Task: estimate the r2SCAN+rVV10 result for monoclinic Rb3PdBr6 (P2_1/c).
Answer: mean Bader effective charge QB of Rb 0.85 e, mean Bader effective charge QB of Pd 0.72 e and mean Bader effective charge QB of Br -0.54 e